First-principles data

Crystal & Space group & Case & Functional & Remark & Result \\
\hline
AlI$_{2}$* → AlI* + I* on Al/Ir-terminated IrAl(110) & - & - & r2SCAN+rVV10//rev-vdW-DF2 & the same calculation in rev-vdW-DF2 missed its lab check; DFT didn't follow the whole path & transition-state energy relative to the adsorbed reactant 0.09 eV \\
the reaction Al(CH3)2* + RuF5* → Al(CH3)2F* + RuF4* on Al-terminated RuAl(100) & - & - & rev-vdW-DF2 & this method missed its lab check; a lower minimum lies just before the saddle & transition-state energy relative to the separately adsorbed reactants 0.36 eV \\
TiHCl$_{3}$* dissociation to TiCl$_{3}$* + H* on the (110) face of the γ phase of TiAl, Al-terminated & - & - & rev-vdW-DF2 & this method puts whole depositions too far uphill & Δ$_{r}$E for separately adsorbed species -0.01 eV \\
the reaction CH2CH* → CH2C* + H* on Si-terminated hexagonal MoSi2(10-11) & - & - & optB88-vdW//rev-vdW-DF2 & not checked against measurements & Δ$_{r}$E for separately adsorbed species -0.02 eV \\
monolayer MoS2, after replacing 2.9 S per nm² by O & - & removal of one surface atom as SO2(g), 1.40 nm² cell & r2SCAN+rVV10 & not checked against measurements; an upper bound & energy required for removal at the least strongly held site found, any ligands being taken from the surface 8.83 eV \\
interstitial H2O (molecular or as 2 OH) in low-density amorphous InGaZnO$_{4}$ (ρ = 5.24 g/cm³) & - & at a site beside a void where it rests at charge 0 as two hydroxyls, with O bonded to Zn at 2.10 Å, Zn at 2.25 Å, In at 2.26 Å, and O bonded to Ga at 1.93 Å, Zn at 1.95 Å, Fermi level at the conduction band minimum, against water vapour & DD-PBE0 & a learned potential made the glass; not checked against measurements, and a related check on crystals missed; without dispersion; one site in one model & E^f (q = 0) -0.90 eV \\
the reaction Ru(chd)* → Ru(cyclo[CH2CHCHCHCHCH])* + H* on Ru(0001) & - & chd: 1,3-cyclohexadiene & r2SCAN+rVV10//rev-vdW-DF2 & the same calculation in rev-vdW-DF2 missed its lab check; the barrier may be too low, as DFT didn't follow the whole path & transition-state energy relative to the adsorbed reactant 0.59 eV \\
gaseous BCl(NEt2)⁻ & - & anion of: chloro(diethylamido)boron & ωB97M-V//ωB97X-D3(BJ) & - & spin multiplicity of the ground state 1 \\
monoclinic HfO$_{2}$ & P2$_{1}$/c & $\mathrm{V_{O}}$-$\mathrm{V_{O}}$ associate, charge -1, spin 1/2, on the O site with 4 Hf at a mean 2.20 Å and the O site with 4 Hf at a mean 2.20 Å, about Ci symmetry, nucleus: Hf with 5 O at 2.05 to 2.25 Å, with the most spin, mean of 2 alike & r2SCAN on HSE06 geometries & hardly checked against measurements for such a metal; the orbital term is left out, and may be large; the isotropic part lacks core polarization & ¹⁷⁷Hf isotropic hyperfine parameter a$_{iso}$ 15.9 MHz; dipolar ¹⁷⁷Hf hyperfine coupling constant T (A∥ = a$_{iso}$ + 2T) -5.82 MHz \\
9-cation-layer CeO$_{2}$(110) slab (fluorite, Fm-3m) in vacuum & - & bare surfaces & r2SCAN on r2SCAN+rVV10 geometries & not checked against measurements & surface energy γ (mean of both faces) 1.22 J m-2; energy relative to the bulk cubic (fluorite, Fm-3m) phase 352.1 meV per cation; unsigned vacuum potential jump ΔV$_{vac}$ between opposite faces 0.00 eV \\
amorphous multicomponent oxide with In, Ga and Zn cations in a mole ratio of 1:3:6 & - & O atom (bonded to 1 In and 3 Zn; 1.89 Å from the defect) at an O vacancy holding one H (charge -1; as H on metal; the missing O was bonded to 1 In and 2 Zn; nearest metals Zn at 1.8 Å, In at 2.1 Å, Zn at 2.8 Å, Zn at 2.8 Å and Zn at 3.0 Å) & HSE06 on r2SCAN geometries & such values missed their lab check; a learned potential made the glass; it may ionize in a larger cell; metals trap two of the electrons, and in HSE06 such forms are almost never as stable as charge +1 & ¹⁷O NMR quadrupolar coupling parameter C_Q -1.96 MHz \\
gas-phase ion-pair dissociation e⁻ + SbH$_{2}$ → SbH⁺ + H⁻ + e⁻ & - & - & ωB97M-V//ωB97X-D3(BJ) & not checked against measurements & thermochemical threshold E$_{th}$(0 K) 10.44 eV \\
amorphous multicomponent oxide with In, Ga and Zn cations in a mole ratio of 2:1:2 & - & O atom (bonded to 2 In and 1 Zn; to 2 In and 2 Zn without the defect; 1.46 Å from the defect) at interstitial H (charge -1; as a hydroxyl; nearest metals Zn at 2.3 Å, Zn at 2.4 Å, In at 2.5 Å, In at 2.7 Å and In at 3.3 Å) & HSE06 on r2SCAN geometries & such values missed their lab check; a learned potential made the glass; metals trap two of the electrons, and in HSE06 such forms are almost never as stable as charge +1; includes a lasting rearrangement of the glass & ¹⁷O NMR quadrupolar coupling parameter C_Q 3.43 MHz \\
inward migration of O at the TaSi$_{2}$(10$\bar{1}$2) surface with Si termination & - & O coverage 1.0 × 10¹⁴ cm⁻², on-surface → subsurface (to 2.15 Å depth), lowest-energy site for each & rev-vdW-DF2 & not checked against measurements; a lower route may have been missed & zero-point-exclusive overall barrier height 3.13 eV; ZPE-corrected barrier minus uncorrected barrier -0.01 eV; prefactor of the rate constant at 300 °C 5.8e+12 s⁻¹ \\
gaseous Mo(NtBu)Cl & - & name: (tert-butylimido)chloromolybdenum & ωB97M-V without VV10//ωB97X-D3(BJ) & not checked against measurements & mean static electronic polarizability ⟨α⟩ 18.3 Å^3 \\
wurtzite AlN with In on 8.33% of the cation sites and Lu on 8.33% of the cation sites & - & stress-free, one quasi-random Al40In4Lu4N48 cell, single domain & r²SCAN & not checked against measurements & piezoelectric stress constant e33 1.51 C m⁻²; piezoelectric stress constant e31 -0.60 C m⁻²; piezoelectric stress constant e15 -0.32 C m⁻²; effective e$_{31}$ of a clamped film -1.11 C m⁻² \\